Within DFT-LDA, W₃Ru [No. 221] is found to have a density of states within about 0.2 eV of the Fermi level of 0.976 states/eV per atom and a mean Fermi velocity of 5.861 10⁵ m/s.
Within optB88-vdW, Mo5Pt3 [Cmmm] (on the lattice of Nb5Pt3) is found to have a density of states within about 0.2 eV of the Fermi level of 1.096 states/eV per atom.
Within GGA-PBEsol, FrAgF₅ [No. 12] is found to have a density of states within about 0.2 eV of the Fermi level of 0.073 states/eV per atom.
Within MN15-L, LaAg₅ [No. 216] is found to have a density of states within about 0.2 eV of the Fermi level of 0.466 states/eV per atom.
Within GGA-PBEsol, CuSi₂ [No. 123] is found to have a density of states within about 0.2 eV of the Fermi level of 0.312 states/eV per atom and a mean Fermi velocity of 12.02 10⁵ m/s.
ScHfP2 [P4/mmm] was studied in BEEF-vdW, where its density of states within about 0.2 eV of the Fermi level equals 0.337 states/eV per atom, its mean Fermi velocity equals 7.285 10⁵ m/s, its shear modulus (Hill average) equals 78.29 GPa, its Young's modulus (Hill average) equals 193.7 GPa, its elastic constant C11 equals 218.7 GPa and its elastic constant C12 equals 110.2 GPa.
Within r²SCAN, LaRu₂GeP [No. 107] (+2% (001) biaxial strain) is found to have a density of states within about 0.2 eV of the Fermi level of 0.398 states/eV per atom, an energy relative to the unstrained cell of 13.19 meV/atom and a mean in-plane stress, positive in tension of 5.876 GPa.
Within HSE12s, MnPtNi₄ [No. 65] (under uniaxial strain of +1.5% in the [100] direction) is found to have a density of states within about 0.2 eV of the Fermi level of 0.237 states/eV per atom, a spin polarisation near the Fermi level of -27.34 %, a largest spin moment on one atom of 4.468 μB, an energy relative to the unstrained cell of 0.992 meV/atom and a uniaxial stress, positive in tension of 1.641 GPa.
Within MS-B86bl, Y₄NS₃ [No. 65] is found to have a density of states within about 0.2 eV of the Fermi level of 0.322 states/eV per atom.
MgScPt [No. 63] was studied in MN12-SX, where its density of states within about 0.2 eV of the Fermi level equals 0.466 states/eV per atom.
Within HSE, RbLiZnF₆ [No. 149] is found to have a density of states within about 0.2 eV of the Fermi level of 0.854 states/eV per atom.
MgCoGa [I4mm] (on the lattice of MgRuGa) was studied in PBEsol+SOC, where its density of states within about 0.2 eV of the Fermi level equals 0.585 states/eV per atom, its largest spin moment on one atom equals 0.698 μB and its largest orbital moment on one atom, in size equals 0.043 μB.
Within DFT-LDA, ScZrTi₂As₂ [No. 107] is found to have a density of states within about 0.2 eV of the Fermi level of 0.729 states/eV per atom.
In₂AlGaTe₄ [No. 121] was studied in DFT-LDA, where its density of states within about 0.2 eV of the Fermi level equals 0.175 states/eV per atom.
Within vdW-DF3-opt2, TiNb2Ru2N5 [P3m1] is found to have a density of states within about 0.2 eV of the Fermi level of 0.654 states/eV per atom.
PtZnAgSb [No. 216] was studied in r²SCAN, where its density of states within about 0.2 eV of the Fermi level equals 0.520 states/eV per atom and its mean Fermi velocity equals 5.628 10⁵ m/s.
SrSi2 [P63mc] (on the lattice of BaSi2) was studied in r²SCAN, where its density of states within about 0.2 eV of the Fermi level equals 0.128 states/eV per atom, its resistivity times mean free path, ρλ (mean over directions) equals 97.91 10⁻¹⁶ Ω m² and its resistivity times mean free path, ρλ (in the basal plane) equals 97.06 10⁻¹⁶ Ω m².
TaNb₂CN₂ [No. 8] was studied in DFT-LDA, where its density of states within about 0.2 eV of the Fermi level equals 0.461 states/eV per atom.
Within GGA-PBEsol, C2SiGe3 [Imm2] is found to have a density of states within about 0.2 eV of the Fermi level of 0.170 states/eV per atom.
TiCo₂Si [No. 225] was studied in BLYP, where its density of states within about 0.2 eV of the Fermi level equals 0.324 states/eV per atom, its mean Fermi velocity equals 3.052 10⁵ m/s, its spin polarisation near the Fermi level equals 70.16 % and its largest spin moment on one atom equals 1.013 μB.
Within DFT-LDA, AgO [No. 131] is found to have a density of states within about 0.2 eV of the Fermi level of 0.443 states/eV per atom and a mean Fermi velocity of 3.571 10⁵ m/s.
FeB-type TiSi [Pnma] (-1% biaxial strain in the (001) plane) was studied in DFT-LDA, where its density of states within about 0.2 eV of the Fermi level equals 0.317 states/eV per atom.
MgInZn₂ [No. 65] was studied in HSE, where its density of states within about 0.2 eV of the Fermi level equals 0.289 states/eV per atom and its mean Fermi velocity equals 13.30 10⁵ m/s.
FeIr2Rh [I-4m2] (at 2 GPa) was studied in HISS, where its density of states within about 0.2 eV of the Fermi level equals 0.400 states/eV per atom, its spin polarisation near the Fermi level equals 7.67 % and its largest spin moment on one atom equals 3.668 μB.
Within r²SCAN, TiHfSi2 [Pmc21] (on the lattice of TiNbSi2) is found to have a density of states within about 0.2 eV of the Fermi level of 0.224 states/eV per atom.
Within rev-vdW-DF2, CeAu₂Cd [No. 225] is found to have a density of states within about 0.2 eV of the Fermi level of 2.042 states/eV per atom, a mean Fermi velocity of 1.945 10⁵ m/s, a spin polarisation near the Fermi level of 49.52 % and a largest spin moment on one atom of 0.498 μB.
Within DFT-LDA, CaYTeSe [No. 160] is found to have a density of states within about 0.2 eV of the Fermi level of 0.379 states/eV per atom and a mean Fermi velocity of 5.981 10⁵ m/s.
In₂SbTe [No. 123] was studied in OFR2, where its density of states within about 0.2 eV of the Fermi level equals 0.316 states/eV per atom and its mean Fermi velocity equals 10.27 10⁵ m/s.
Within LDA+SOC, ZrCu₄Sn [No. 216] is found to have a density of states within about 0.2 eV of the Fermi level of 0.911 states/eV per atom.
Zr2AgCu [P4mm] was studied in TM (remark: doubtful: the cell isn't fully relaxed), where its density of states within about 0.2 eV of the Fermi level equals 0.583 states/eV per atom and its mean Fermi velocity equals 4.695 10⁵ m/s.
Within DFT-LDA, VNb [No. 65] (cell parameters taken from TaNb) is found to have a density of states within about 0.2 eV of the Fermi level of 1.947 states/eV per atom and a mean Fermi velocity of 3.575 10⁵ m/s.
Within HSE12, HfRh2Pt [P4/mmm] (on the lattice of HfRh2Ni) is found to have a density of states within about 0.2 eV of the Fermi level of 0.328 states/eV per atom and a mean Fermi velocity of 7.510 10⁵ m/s.